First-principles data

DFT (r2SCAN) run on monoclinic AlC4Ta3 [C2/m], at the lattice parameters of ZrTa3C4 finished: density of states within about 0.2 eV of the Fermi level = 0.246 states/eV per atom
TM run on trigonal As3B2Ga2Sb [P3m1], +2% (10-10) biaxial strain finished: density of states within about 0.2 eV of the Fermi level = 0.186 states/eV per atom